Computed values

| compound | space group | method | remark | E_form [eV per atom] |
|---|---|---|---|---|
| HfVPt2 | Imma | PET-OMAD-S (machine-learned potential) | - | -0.59 |
| Y₃AsTe₂ | P3̄m1 | TM | - | -1.54 |
| La₂AsSe | P4/mmm | optPBE-vdW | - | -1.87 |
| TaGaSeCl₄ | C2 | r2SCAN | doubtful: it includes the strain energy of another functional's geometry | -1.16 |
| TaNbMoNi | F4̄3m | mBEEF | - | -0.07 |
| LiAlS2 | P-3m1 | PET-OMAD-S (machine-learned potential) | - | -1.29 |
| VCoGe | F4̄3m | PET-OMat-S (machine-learned potential) | - | -0.38 |
| HgZn4Se2Te3 | R3m | rev-vdW-DF2 | doubtful: it includes the strain energy of another functional's geometry | -0.41 |
| ZrPt₂Se₃Te₃ | P3m1 | HSE06+D3(BJ) | - | -0.66 |
| In₃As₂Sb | P6₃mc | PET-OMat-S (machine-learned potential) | - | -0.17 |
| GaB2N2As | P3m1 | HSE06 | doubtful: it includes the strain energy of another functional's geometry | -0.05 |
| ScSi₂ | Cmcm | HSE06 | - | -0.53 |
| RbKAuBi | Ama2 | r2SCAN | - | -0.52 |
| BaZn₃In | I4mm | optB88-vdW | - | -0.27 |
| ZnCuTeF | P4/nmm | PBEsol | - | -0.70 |
| full-Heusler MnRh₂Ti | - | PBEsol | - | -0.52 |
| RbScF₂BrCl | I4/mmm | LDA | - | -3.20 |
| TlCdInBr6 | P312 | r2SCAN | - | -1.14 |
| LuHfNbO₆ | P3̄1c | PBEsol | - | -3.23 |
| Al₄PAsSb₂ | Cm | HSE06 | - | -0.42 |
| TiRuAl₂ | P6̄m2 | PBEsol | - | -0.36 |
| Sc₂RuNi | P4/mmm | r2SCAN | - | -0.60 |
| Rh₆ZnAgGa₄ | I4/mmm | BEEF-vdW | - | -0.52 |
| CdHg₂MgSSe₃ | Pm | PET-OMat-S (machine-learned potential) | - | -0.56 |